Calculated properties

compound; system; theory; remark; excess stress per face along the cell's 7.17 Å edge (positive if tensile) [N/m]; excess stress per face perpendicular to the cell's 7.17 Å edge (positive if tensile) [N/m]; magnitude of the shear excess stress per face along the cell's 7.17 Å edge [N/m]
free-standing (111) slab of polar orthorhombic (Pca21) ZrO2 with 5 cation layers; P ∥ c, 3 HCl(ads) per face, 46 Å² cell; r2SCAN+rVV10; "not checked against measurements; includes the effect of the field from its faces' net charge; it may have no barrier to the lower form; only metastable"; -1.45; -1.62; 0.82